Computed values

Rb₄MoSe₂S₂ (#35) | PET-OMat-S (machine-learned potential) | transverse acoustic velocity vT in polycrystalline form: 1.348 km/s | Debye temperature derived from elastic moduli: 134.8 K
Ag₉In₂Sn (#10) | DFT-r2SCAN | DOS near EF (about ±0.4 eV): 0.281 states/eV per atom
MgZnSiO4 (I212121), In substituting for Zn, 1 in 4 | mBJ (remark: doubtful) | total spin moment per cell: 1 μB | maximum spin magnetic moment on a single atom: 0.437 μB
Al₈Se₅S₃ (#6) | PBE+D3(BJ) | cell length a: 6.339 Å | lattice constant b: 3.662 Å | unit-cell parameter c: 16.18 Å